| compound | symmetry | functional | remark | mixing energy relative to RbLiSnCl6 and RbLiSnBr6 in the P312 structure [meV/atom] |
|---|---|---|---|---|
| RbLiSnBr3Cl3 | P1, #1 | SCAN | doubtful: it includes the strain energy of another functional's geometry | -0.428 |
| RbLiSnBr5Cl | P1, #1 | DFT (r2SCAN) | - | -0.423 |
| RbLiSnBrCl5 | P1, #1 | SCAN | doubtful: it includes the strain energy of another functional's geometry | -0.727 |